Calculated properties

crystal & case & functional & remark & mean phonon energy (hole capture at charge -1) [meV] \\
\hline
zincblende Ge₀.₅Si₀.₅ & Pd_Si center & DD-RSH-CAM & unreliable, as a larger cell changes the relaxation energy greatly & 28 \\